[r2SCAN+rVV10] pristine molybdenum (110) substrate, Si atom (in C2H6Si; bonded to 2 C, and to 3 Mo of the surface) of the adsorbed product of the step SiMe3* → SiMe2* + Me* (earlier: SiMe3(NMe2) dissociates at its bond to NMe2), coverage = 0.89/nm2 (remark: the product may have lower forms): d_min(Si–C) = 1.89 Å, length of the longest silicon–carbon bond = 1.93 Å, smallest r(Si–Mo) to a substrate atom = 2.51 Å, max. Si-Mo bond length (adsorbate-substrate) = 2.68 Å, vertical distance above the highest heavy atom of the adsorbate-free surface = 2.0 Å